Computed values

crystal	space group	functional	calculated density [g/cc]	mean nearest-neighbour distance [Å]	lattice parameter along the a axis [Å]	cell parameter along the c axis [Å]	average nearest-neighbor distance at the 6-coordinate Tl site [Å]
YTlO₃	#155	GGA-PBEsol	7.841	2.219	5.720	15.30	2.305